First-principles data

compound, symmetry, functional, remark, bulk modulus [GPa]
KAgO2, C2/m, PBEsol+D3, doubtful: it relaxed to a cell whose proportions differ from the given one's by over 8%, 52
ZrAu4, I4/m, PET-OMat-S (machine-learned potential), -, 142
AlRuGa, Cmcm, DFT-PBEsol, -, 180
NbCu3, I4/mmm, DFT (LDA), -, 201
Sc4SnN2Se, P-6m2, DFT-PBEsol, -, 125
Mo3Rh5, Amm2, PET-MAD-S 1.6 (machine-learned potential), -, 229
CaCu4P2, R-3m, DFT-PBEsol, -, 105
BiTeH, P-1, r²SCAN+rVV10, -, 20
Ti2Zr4N3, Cm, PET-OMAD-S (machine-learned potential), -, 170
Hf2AlC, R3m, SevenNet-0 (machine-learned potential), -, 129
Y2Sc2As3S, Cmmm, DFT-PBEsol, -, 88
AgHg2GaSe4, I-42m, PET-OMat-S+D3(BJ) (machine-learned potential), -, 52
BaRu2C2, I4/mmm, DFT-PBEsol, -, 116
Sr2Mg4Bi3Sb, Amm2, PET-OMAD-S (machine-learned potential), -, 34
Zr6InAl, Pm-3, DFT-PBEsol, -, 105
TaW2MoP4, Amm2, PET-MAD-S 1.6 (machine-learned potential), -, 212